cubic SmBiV$_2$O$_8$ (No. 214) was studied in DFT-r2SCAN, where its ΔH$_f$ equals -2.6 eV atom⁻¹.
Within derived from G0W0 from r2SCAN, rh-indium oxide is found to have a computed E$_g$^G₀W₀ of 2.99 eV. Measurements on In2O3 (R-3c) find an optical gap of 3.7 eV (corundum (α)).
cubic Rh$_3$Sb (No. 221) was studied in DFT-r2SCAN, where its magnetization M equals 0.0 μ_B/atom.
Within DFT-r2SCAN, rhombohedral barium hydroxide iodide (Ba(OH)I) (No. 160) is found to have an average volume per atom of 27 Å3/atom.
orthorhombic LuMnC$_2$ (No. 62) was studied in DFT-r2SCAN, where its calculated density equals 9.37 g/cm^3, its energy relative to competing phases equals 177 meV per atom, its cohesive energy (E$_{coh}$) equals 5.87 eV atom⁻¹ and its total DOS at the Fermi energy equals 0.39 per eV per atom.
Within DFT-r2SCAN, rhombohedral Tl$_3$SbS$_3$ (No. 160) is found to have a ΔH$_f$ of -0.4 eV atom⁻¹.
Within r2SCAN+rVV10, Na2PtS2 (C2/m) is found to have a total (electronic + ionic) dielectric constant of 9.
Within DFT-PBE, hexagonal CsSn(CO$_3$)F (No. 187) is found to have an average volume per atom of 18 Å3/atom.
Within LDA against the same mixture, monoclinic NaZnNi$_2$O$_4$ (No. 12) (compare: mixture) is found to have a LDA energy relative to the mixture of competing phases of 40 meV per atom.
tetragonal Cs$_2$AlH$_5$ (No. 107) was studied in DFT-HSE06, where its computed minimum direct energy gap equals 2.89 eV.
Within r2SCAN+rVV10, KTa(BO3)2 (R-3) is found to have a magnetization M of 0.0 μ_B/atom.
LiSn (I213) was studied in linear response in r2SCAN, where its electron-phonon coupling constant λ (r2SCAN) equals 0.65.
tetragonal BaBr$_2$Cl$_4$ (No. 139) was studied in r2SCAN, of the electrons alone, where its refractive index equals 1.888.
Within Boltzmann equation in r2SCAN, half-Heusler TiNiGe (No. 216) (temperature: 300) is found to have a r2SCAN direction-averaged lattice thermal conductivity κ$_L$ at 300 K of 26.0 W/(m·K).
NaGeAs (R3m) was studied in r2SCAN+rVV10, where its computed band-gap energy equals 0.6 eV.
orthorhombic Cs$_2$MoSe$_4$ (No. 62) was studied in DD-r2SCANH with spin-orbit coupling, where its E$_g$^dir − E$_g$ (DD-r2SCANH) equals 0.00 eV.